Simulation summary

amorphous SiO2 surface with an OH density of 4.1 nm⁻², bis(cyclopentadienyl)ruthenium adsorbed on a full inhibitor layer of bis(dimethylamino)dimethylsilane (bound by SiMe2(NMe2)2 + H* → SiC4H12N* + C2H7N; 2.1 per nm²), less one molecule per cell,, 1.45 nm² of surface per supercell / transition-state theory on optB88-vdW//r²SCAN+rVV10 (remark: not checked against measurements; one patch of a glass that a learned potential made; the reference layer relaxed to a lower form; the slab has a lower form; with estimated vibrations) / Arrhenius E_des for intact molecular desorption at 250 °C 0.84 eV / base-10 logarithm of the rate constant for desorption of the intact molecule in s⁻¹ at 150 °C 6.2 / base-10 logarithm of the rate constant for desorption of the intact molecule in s⁻¹ at 250 °C 8.2 / base-10 logarithm of the rate constant for desorption of the intact molecule in s⁻¹ at 350 °C 9.5
a-Si3N4 surface bearing 4.3 NH2 groups and 4.3 NH groups per nm², bis(ethylcyclopentadienyl)ruthenium adsorbed on a full inhibitor layer of acetic acid (bound by AcOH + NH2* → C2H3O2* + NH3; 4.3 per nm²), 1.16 nm² of surface per supercell / transition-state theory on r²SCAN+rVV10 (remark: not checked against measurements; one patch of a glass that a learned potential made; the slab has a lower form; with estimated vibrations) / Arrhenius E_des for intact molecular desorption at 250 °C 0.74 eV / log10 of the pre-exponential for desorption of the adsorbed molecule without reaction, in s⁻¹, at 250 °C 18.2 / base-10 logarithm of the rate constant for desorption of the intact molecule in s⁻¹ at 150 °C 9.4 / base-10 logarithm of the rate constant for desorption of the intact molecule in s⁻¹ at 250 °C 11.1 / base-10 logarithm of the rate constant for desorption of the intact molecule in s⁻¹ at 350 °C 12.2